Calculated properties

compound & space group & case & functional & CBM depth below vacuum [eV] \\
\hline
hexagonal Cl₆OSr₄ & #186 & (112̄0) surface plane, top layer Cl (out of SrCl₂), then SrCl (out of SrCl₂) and Sr₂OCl₂, from the bulk band edges & DFT-HSE06 & 1.24 \\